crystal; functional; remark; log10 of the upper-bound rate coefficient in s⁻¹ (300 °C, 100 Pa N2 buffer gas)
gas-phase reaction Nb((CH3)3CN)(N(CH3)2)3 → Nb(CH3C(CH3)N)(N(CH3)2)3 + CH3; a collision-limit estimate on r2SCAN-D4//PBE0-D3(BJ) with Lindemann falloff; not checked against measurements; -2.6
gas-phase reaction HfCpCl3 → HfCl3 + Cp; a collision-limit estimate on PBE0-D3(BJ) with Lindemann falloff; not checked against measurements; -19.4
gas-phase reaction RuI3 → RuI2 + I; a collision-limit estimate on CCSD(T)//PBE0-D3(BJ) with Lindemann falloff; "not checked against measurements; the program warned about an electronic state; spin-orbit coupling is treated only roughly"; -2.6
gas-phase reaction CH2CCHCHCHCCH → CHCCHCHCHCCH + H; a collision-limit estimate on PBE0-D3(BJ) with Lindemann falloff; not checked against measurements; -13.5